Task: estimate the LDA result for NbO$_4$Ti in I-4m2.
Answer: DOS near E$_F$ (about ±0.2 eV) 0.644 states/eV per atom, spin polarization ratio near the Fermi energy 34.08 % and largest atomic spin magnetic moment 0.278 μB

Q: What does LDA give for MgPb in Pmma?
A: The DOS near E$_F$ (about ±0.2 eV) is 0.409 states/eV per atom and the average Fermi velocity is 11.81 10⁵ m/s.